Q: What does r²SCAN give for Si: silicon with 3 As added and 2 Si removed, in charge state +2, structure 1d38f5?
A: The energy from the start is -0.62 eV.

Task: estimate the r²SCAN result for YRu2SiC (space group Cmcm).
Answer: energy of formation -0.70 eV/atom